When Tl$_2$AlH$_5$ (P4/mmm) is calculated with PET-OMAD-S (machine-learned potential) (remark: without LO-TO splitting), the highest phonon wavenumber at q = 0 (without LO–TO splitting) is 1414 cm⁻¹.
When Ba$_2$ScO$_3$ (Immm) (+1.5% uniaxial strain along [001]) is calculated with HISS (remark: without LO-TO splitting), the highest phonon wavenumber at q = 0 (without LO–TO splitting) is 482 cm⁻¹.
When GaAl$_3$As$_2$Sb$_2$ (P-4m2) is calculated with PET-MAD-S 1.6 (machine-learned potential) (remark: without LO-TO splitting), the highest phonon wavenumber at q = 0 (without LO–TO splitting) is 365 cm⁻¹.
When TiSTe (P-6m2) (at 4.5 GPa) is calculated with rVV10 (remark: without LO-TO splitting), the highest phonon wavenumber at q = 0 (without LO–TO splitting) is 359 cm⁻¹.
When ordered In0.75Al0.25Bi (Pm) is calculated with PET-MAD-S 1.6 (machine-learned potential) (remark: without LO-TO splitting), the highest phonon wavenumber at q = 0 (without LO–TO splitting) is 268 cm⁻¹.
When CsCl-type NiAl (-1% uniaxial strain along [110]) is calculated with PBEsol (remark: without LO-TO splitting), the highest phonon wavenumber at q = 0 (without LO–TO splitting) is 312 cm⁻¹.
When Ag5Sn (P-62m) (-2% biaxial strain in the (0001) plane) is calculated with HSE06 (remark: without LO-TO splitting), the highest phonon wavenumber at q = 0 (without LO–TO splitting) is 152 cm⁻¹.
When Ge$_4$C (R3m) is calculated with PBEsol (remark: without LO-TO splitting), the highest phonon wavenumber at q = 0 (without LO–TO splitting) is 622 cm⁻¹.
We ran PBEsol on high-temperature Ru$_2$Ge$_3$ (+3% biaxial strain in the (001) plane, other dimensions held) (remark: without LO-TO splitting) and found that its highest phonon wavenumber at q = 0 (without LO–TO splitting) is 297 cm⁻¹.
We ran HSE06 on Zr$_4$CdGa (I422) (+2% uniaxial strain along [110], other dimensions held) (remark: without LO-TO splitting) and found that its highest phonon wavenumber at q = 0 (without LO–TO splitting) is 264 cm⁻¹.
We ran PBEsol on Cs$_2$CaMgAs$_2$ (P-4m2) (remark: without LO-TO splitting) and found that its highest phonon wavenumber at q = 0 (without LO–TO splitting) is 242 cm⁻¹.
We ran SevenNet-0 (machine-learned potential) on SnSi$_3$ (Cm) (+3% biaxial strain in the (001) plane, other dimensions held) (remark: without LO-TO splitting) and found that its highest phonon wavenumber at q = 0 (without LO–TO splitting) is 401 cm⁻¹.
We ran PBEsol on Sr$_2$Cu$_2$In (Immm) (remark: without LO-TO splitting) and found that its highest phonon wavenumber at q = 0 (without LO–TO splitting) is 140 cm⁻¹.
When InAlTe$_2$ (I4/mcm) is calculated with r2SCAN (remark: without LO-TO splitting), the highest phonon wavenumber at q = 0 (without LO–TO splitting) is 342 cm⁻¹.
When Ta$_2$VCrCo$_2$ (C2/m) is calculated with PBEsol (remark: without LO-TO splitting), the highest phonon wavenumber at q = 0 (without LO–TO splitting) is 348 cm⁻¹.
When TiZr2S3Se3 (P3m1) is calculated with HSE06+D3(BJ) (remark: without LO-TO splitting), the highest phonon wavenumber at q = 0 (without LO–TO splitting) is 362 cm⁻¹.
We ran AM05 on B2 CoAl (+1% biaxial strain in the (111) plane) (remark: without LO-TO splitting) and found that its highest phonon wavenumber at q = 0 (without LO–TO splitting) is 351 cm⁻¹.
We ran r2SCAN on Rb$_3$K$_2$I$_5$ (Immm) (remark: without LO-TO splitting) and found that its highest phonon wavenumber at q = 0 (without LO–TO splitting) is 148 cm⁻¹.
When YTl2InCl6 (R3) is calculated with PBEsol (remark: without LO-TO splitting), the highest phonon wavenumber at q = 0 (without LO–TO splitting) is 257 cm⁻¹.
We ran r2SCAN+D3(BJ) on HfSn$_3$SSe$_7$ (P3m1) (+2.4% biaxial strain in the (0001) plane) (remark: without LO-TO splitting) and found that its highest phonon wavenumber at q = 0 (without LO–TO splitting) is 302 cm⁻¹.
When Li$_3$PS$_4$ (I-42m) is calculated with LDA (remark: without LO-TO splitting), the highest phonon wavenumber at q = 0 (without LO–TO splitting) is 535 cm⁻¹.
We ran HSE06 on W$_6$PtGa (Pm-3) (remark: without LO-TO splitting) and found that its highest phonon wavenumber at q = 0 (without LO–TO splitting) is 268 cm⁻¹.
When TaRuCoZn (F-43m) is calculated with PET-OMat-S (machine-learned potential) (remark: without LO-TO splitting), the highest phonon wavenumber at q = 0 (without LO–TO splitting) is 223 cm⁻¹.
We ran HSE06 on Cd$_3$Hg$_2$Zn$_3$S$_8$ (P3m1) (at 4.5 GPa) (remark: without LO-TO splitting) and found that its highest phonon wavenumber at q = 0 (without LO–TO splitting) is 360 cm⁻¹.